Calculated properties

Formula, Case, Functional, Remark, Preferred charge state with EF at the top of the valence band of monoclinic HfO2 [e], Equilibrium charge state q for EF at the monoclinic HfO2 CBM [e]
interstitial O near the interface of monoclinic HfO2(001) on amorphous SiO2, "0.3 Å into the monoclinic HfO2 from interface 2, bonded to 2 Si at charge +2, bonded to 2 Si at charge -2", HISS, one site in one model; shallow levels aren't counted; the defect moves or rebonds away from this site; its depth differs with its charge, 2, -2